Simulation summary

At the one-shot HSE06 on r2SCAN+rVV10 orbitals and geometries level, a Pca2_1 ZrO2 (101) slab in vacuum (8 cation layers) (c as the polar axis, 3 surface oxygen exchanged one-for-one for NH on each side per 37 Å² cell) (remark: not checked against measurements; it may have no barrier to the lower form; sensitive to the arrangement of H; only metastable; the k-mesh can miss a band edge) shows an E_ea relative to the bulk conduction-band edge (positively polarised face) of 0.25 eV and an electron affinity χ of the negatively poled surface, referenced to the bulk conduction band minimum of 1.78 eV.
According to r2SCAN+rVV10, a free-standing (111) film of 5 cation layers cut from polar orthorhombic (Pca21) Hf0.5Zr0.5O2 (polar axis c, Hf and Zr in alternate planes, with 4 × (O replaced by NH) on each face per 45 Å² cell) (remark: not checked against measurements; sensitive to the arrangement of H; the k-mesh can miss a band edge) has an electron affinity χ of the negatively poled surface, referenced to the bulk conduction band minimum of 1.56 eV.
According to r2SCAN+rVV10, a free-standing (101) film of 8 cation layers cut from polar orthorhombic (Pca21) HfO2 (polar axis c, with 3 HCl taken up on each face per 36 Å² cell) (remark: not checked against measurements; it may have no barrier to the lower form; sensitive to the arrangement of H; only metastable; the k-mesh can miss a band edge) has an E_ea relative to the bulk conduction-band edge (positively polarised face) of 3.64 eV and an electron affinity χ of the negatively poled surface, referenced to the bulk conduction band minimum of 4.23 eV.
At the r2SCAN+rVV10 level, a free-standing (001) film of 6 cation layers cut from β (C2/m) Ga2O3 (indexed on a 12.2 × 3.0 × 5.8 Å cell, at -2% biaxial strain, bare) (remark: not checked against measurements; the k-mesh can miss a band edge) shows a mean electron affinity χ of the two faces, referenced to the bulk conduction band minimum of 6.71 eV.